Formula; Case; Method; Remark; Result
lone tin atom on a free-standing one-layer 1H-WS₂ membrane with one missing S atom in the top face; where the adatom comes to rest from above, 2D periodic sheet model with 80 atoms; HSE06+rVV10 on r²SCAN+rVV10 geometries; -; "energy of the highest occupied state referenced to the atom-side vacuum level -5.69 eV; lowest unoccupied molecular orbital (LUMO) energy with respect to the vacuum on the atom's side of the sheet -4.67 eV"
amorphous oxide with a metal composition of In:Ga:Zn = 1:1:4; "O vacancy (charge +1; the missing O was bonded to 1 In and 3 Zn; nearest metals Zn at 1.7 Å, Zn at 1.7 Å, Zn at 1.9 Å, In at 2.4 Å and Ga at 3.6 Å)"; LAK on r²SCAN geometries; "not checked against measurements; a learned potential made the glass; this form is never the stable one in HSE06"; "standard deviation σ of the entire In, Ga and H hyperfine pattern in ESR 8.0 mT; overall ESR hyperfine broadening from In, Ga and H nuclei (standard deviation σ, single dominant nucleus excluded) 4.6 mT; normalized participation ratio of the spin density (~160-atom cell) 0.074"
amorphous InGaZnO₄ with a low mass density of 5.53 g cm⁻³; "O atom (neighbours Zn at 1.95 Å (which has 5 O), Zn at 1.97 Å (4 O), In at 2.11 Å (6 O), Zn at 2.30 Å (4 O); 2.5 Å from the defect) at interstitial H (charge -1; as H on metal; nearest metals Zn at 1.7 Å, In at 1.9 Å, Zn at 3.0 Å, Ga at 3.3 Å and Ga at 3.5 Å)"; HSE06 on r²SCAN geometries; "such values missed their lab check; a learned potential made the glass; usually not the lowest form at this charge; the sign means little, as η is near 1"; "C_Q (e²qQ/h) of ¹⁷O -2.65 MHz; EFG asymmetry parameter η 0.93"
amorphous In-Ga oxide (In:Ga = 1:5); O atom (bonded to 3 Ga at 1.83 to 1.90 Å), defect-free, quenched sample 1; LAK on r²SCAN geometries; "such values missed their lab check; a learned potential made the glass"; C_Q (e²qQ/h) of ¹⁷O 5.85 MHz
oxygen vacancy (V_O) in a-Ga₂O₃; structure 1, 180 atoms per cell; HSE06 + transition-state theory with r²SCAN prefactors; "a learned potential made the glass; not checked against measurements; the highest saddle's energy is only estimated"; "base-10 logarithm of the defect diffusivity in cm²/s at 100 °C, Fermi energy at the conduction band edge, with trapping at charge 0 -35.8; base-10 logarithm of the defect diffusivity in cm²/s at 200 °C, Fermi energy at the conduction band edge, with trapping at charge 0 -28.3; base-10 logarithm of the defect diffusivity in cm²/s at 300 °C, Fermi energy at the conduction band edge, with trapping at charge 0 -23.4; base-10 logarithm of the defect diffusivity in cm²/s at 400 °C, Fermi energy at the conduction band edge, with trapping at charge 0 -19.9"
the reaction Mo((CH3)3CN)2(N(CH3)2)2(g) + 2/3 Si3H8(g) → MoSi2(s) + 2 CH3C(CH2)CH3(g) + 2 CH3NCH2(g) + 14/3 H2(g) + N2(g); -; ωB97M(2) with measured sublimation enthalpies and rev-vdW-DF2's formation energy of the solid; the same calculation in ωB97M-V missed its lab check; enthalpy of reaction at 298 K 0.58 eV
gaseous SnH2(CF3); name: dihydrido(trifluoromethyl)tin; r²SCAN-D4//ωB97X-D3(BJ); not checked against measurements; "IE_v 8.95 eV; adiabatic IP 8.08 eV; vertical first electron affinity 1.82 eV; AEA 2.55 eV; vertical photodetachment energy of the anion 3.01 eV"
W substituting for Ni at the (110) twin boundary in MnP-type NiSi; substituting on the most compressed Ni site, one solute atom per 0.68 nm²; DFT (r2SCAN); not checked against measurements; E_seg relative to a substitutional site in bulk NiSi (negative if bound) -0.12 eV